bare Mo(110), MoCl5 adsorbed on a full inhibitor layer of benzenethiol (bound by PhSH → C6H5* + S* + ½ H2; 2.0 per nm²), 1.54 nm² cell | transition-state theory on r2SCAN+rVV10 (remark: not checked against measurements; with estimated vibrations) | Arrhenius activation energy of molecular desorption at 400 °C: 2.69 eV | log10 of the prefactor of molecular desorption in s⁻¹ at 400 °C: 18.1 | log10 of the molecular desorption rate constant in s⁻¹ at 250 °C: -7.9 | log10 of the molecular desorption rate constant in s⁻¹ at 400 °C: -2.1 | log10 of the molecular desorption rate constant in s⁻¹ at 550 °C: 1.6